DFT results

Task: estimate the detailed balance with unit sticking on r²SCAN+rVV10//rev-vdW-DF2 result for the CH3CHNCH3 adsorbate on the Al/Rh-terminated RhAl(110) facet (remark: the same calculation in rev-vdW-DF2 missed its lab check on binding energies).
Answer: log10(kd/s⁻¹) for desorption at 200 °C 5.3, log10(kd/s⁻¹) for desorption at 300 °C 7.6 and log10(kd/s⁻¹) for desorption at 400 °C 9.1

Q: What does scalar-relativistic r²SCAN give for a single gas-phase pair of neutral Ne and Ga atoms (lowest electronic state found, interaction energy divided by the bare nuclear Coulomb repulsion) (remark: not checked against measurements)?
A: The interatomic screening function at 1.6 Å separation is 0.00119, the interatomic screening function at 1.8 Å separation is 0.000638, the interatomic screening function at 2 Å separation is 0.000347, the interatomic screening function at 2.2 Å separation is 0.000186, the interatomic screening function at 2.4 Å separation is 9.45e-05 and the interatomic screening function at 2.6 Å separation is 4.4e-05.

Q: What does ωB97M-V//r²SCAN+rVV10 with a CCSD(T) cluster correction give for the reaction Ge-H* + SiHCl3 → Ge-Cl* + SiH2Cl2 on Si0.5Ge0.5(100)-(2×1) with the dangling bond of each dimer atom saturated by one H (slab cell with a surface area of 1.22 nm²) (remark: r2SCAN+rVV10 missed its lab check on barriers; one random arrangement of the alloy)?
A: The transition-state energy referenced to the reactants at infinite separation is 1.30 eV.

Q: What does G0W0 from r²SCAN + r²SCAN relaxation energies give for a palladium interstitial in monoclinic gallium oxide (remark: a lower state may be missing; less sure for a partly filled d or f shell; the host's gap may be too narrow; not converged with the cell's size; not checked against measurements)?
A: The (+/2+) charge transition level above the VBM is 2.31 eV and the (0/+) charge transition level above the VBM is 3.06 eV.

Task: estimate the PBEsol ΔSCF on r²SCAN+rVV10 geometries result for a Si atom (in SiH3; bonded to 3 H, and to Si of the surface) of reacted Si2H6 (split into ClH3Si (with Cl from the slab, with no bond to the surface) and SiH3 (on Si)) on Cl-covered Si(100)-p(2×1) with all dimers doubly occupied (one Cl per dimer Si) (coverage 0.85 × 10¹⁴ cm⁻²) (remark: not checked against measurements; other products may be lower).
Answer: Si 2p3/2 CLS vs. the Si site with 3 H and one Si as bonded neighbors in gas-phase Si2H6 -1.35 eV

Q: What does HSE06-D3(BJ)//r²SCAN+rVV10 with a CCSD(T) cluster correction give for the reaction O-SiH(NMe2)2* + NH2 → O-Si(NMe2)2* + NH3 (hydrogen abstraction by a radical; following O-H* + SiH(NMe2)3 → O-SiH(NMe2)2* + HNMe2; the grafted Si is bonded to one O of the surface) on low-cristobalite SiO2(101) carrying 4.9 single (Q³) SiOH groups per 100 Å² (lateral cell size 1.63 nm²) (remark: not checked against measurements)?
A: The ΔE_rxn (separated reactants → separated products) is -0.56 eV, the ΔE_rxn from separated reactants to products still adsorbed on the surface is -1.11 eV and the E_des of the gas-phase product is 0.55 eV.

Q: What does DD-r²SCAN give for an antimony-for-nitrogen substitution in beta-silicon nitride (3-coordinate N site, mean N–Si bond length 1.74 Å, spin-only moments 1 μB (charge -3) and 0 μB (charge -4)) (remark: it has rearranged away from the named sites; one charge is never the lowest (negative U); an unsure charge correction; such values missed their lab check)?
A: The emission FWHM at 0 K for hole capture in charge state -4 is 0.47 eV.

Q: What does r²SCAN+rVV10 give for the band of the bend of OH bonded to Ga and In (the 2nd highest in wavenumber of 3 such; one mode per cell) on amorphous InGaZnO4 with a surface OH density of 6.9 nm⁻² (A_cell = 1.2 nm²) (remark: such values missed their lab check in r2SCAN+rVV10; one small patch, and a learned potential made the glass)?
A: The vibrational frequency in the harmonic approximation is 948 1/cm and the harmonic freq. (deuterated, H → D) is 714 1/cm.

Q: What does LAK on r²SCAN geometries give for a Ga atom (bonded to 4 O at 1.80 to 1.88 Å) in non-crystalline In–Ga–Zn oxide with [In]:[Ga]:[Zn] = 1:2:1 (defect-free, melt-quenched sample 4) (remark: such values missed their lab check; a learned potential made the glass)?
A: The ⁷¹Ga quadrupole coupling constant (C_Q) is -22.0 MHz.

Q: What does r²SCAN + Boltzmann transport with a constant mean free path give for KAu4In6 (space group P-6m2) (geometry optimized at the r²SCAN level) (remark: not checked against measurements)?
A: The transverse orbital magnetoresistance ratio averaged over three axes for field times mean free path of 100 T nm is 4.0 %, the transverse orbital magnetoresistance ratio averaged over three axes for field times mean free path of 1000 T nm is 83 %, the longitudinal orbital MR (three-axis average, field × mean free path = 100 T nm) is 1.5 % and the longitudinal orbital MR (three-axis average, field × mean free path = 1000 T nm) is 23 %.

Task: estimate the HSE06 result for a gold-for-gallium substitution in gallium nitride (GaN) (global-minimum configuration found for each charge state) (remark: not checked against measurements).
Answer: (−/0) charge transition level above the VBM 1.57 eV, pressure dependence of the (0/-1) level above EV, d(ET − EV)/dP 5 meV/GPa and pressure coefficient of the (0/-1) transition level relative to the conduction band, as depth below the CBM 33 meV/GPa

Task: estimate the HSE06 ΔSCF on r²SCAN geometries result for a Ga atom (neighbours O at 1.84, 1.85 and 1.87 Å; H at 1.55 Å; nearest metal Zn at 2.94 Å; 1.55 Å from the defect) at interstitial H (charge -1; as H on metal; nearest metals Ga at 1.5 Å, Zn at 1.7 Å, Ga at 2.9 Å, Ga at 3.3 Å and Ga at 3.4 Å) in non-crystalline In–Ga–Zn oxide with [In]:[Ga]:[Zn] = 1:4:1 (remark: not checked against measurements; a learned potential made the glass; usually not the lowest form at this charge; without the cell's charged background, about 0.2 eV higher per unit of positive charge).
Answer: Ga 2p core-level shift (CLS) from the mean Ga binding energy in the pristine film -0.22 eV

Q: What does r²SCAN+rVV10 give for coherently strained Pt on TiN(111) with a full O monolayer where the next N layer would sit (2 ML) (remark: an idealized termination)?
A: The surface work function is 5.86 eV, the shortest interfacial bond length to substrate O is 2.16 angstrom, the Bader charge per atom in the first layer is 0.18 e, the top-layer spin magnetic moment per atom (Hirshfeld, absolute value) is 0.52 Bohr magnetons and the Ed − EF of the surface layer is -2.05 eV.

Q: What does ωB97M-V//ωB97X-D3(BJ) give for the gas-phase ion-pair formation e⁻ + Ir(EtCp)(CO) → Ir(CO)⁺ + EtCp⁻ + e⁻ (remark: not checked against measurements; a ground state's spin is unsure)?
A: The 0 K thermochemical threshold energy is 9.95 eV.

Q: What does r²SCAN-D4//ωB97M-V give for the gas-phase reaction Rh(thd)(CO)2 + H2 → RhH(CO)2 + Hthd (thd: 2,2,6,6-tetramethyl-3,5-heptanedionato) (remark: not checked against measurements; the saddle lies below the separated products; oxidative addition wasn't searched)?
A: The enthalpy of activation at 298 K (one step, relative to separated reactants) is 117.3 kJ mol⁻¹.

Q: What does HSE06 give for wurtzite GaN doped with 33.3% Gd on the cation sites (stress-free, Ga32Gd16N48 SQS supercell, one configuration) (remark: not checked against measurements)?
A: The ε⊥(0) relative to c at fixed strain is 11.48 and the κ33 (static, fixed strain) is 14.68.